First-principles data

Formula  Method  Remark  Thermochemical threshold at 0 K [eV]
gas-phase DEA reaction InFCl2 + e⁻ → InFCl + Cl⁻  B2GP-PLYP-D3(BJ)//ωB97X-D3(BJ)  not checked against measurements  0.06
gas-phase dissociative electron attachment e⁻ + InCl2(OSiMe3) → InCl2⁻ + OSiMe3  B2GP-PLYP-D3(BJ)//ωB97X-D3(BJ)  not checked against measurements  0.45